Calculated properties

DFT (r2SCAN) gives AlMnVC in P-3m1 an average volume per atom of 11.6 Å3/atom. r2SCAN+rVV10 gives HgZn2In2Cl6 in P-1 an average volume per atom of 26.6 Å3/atom.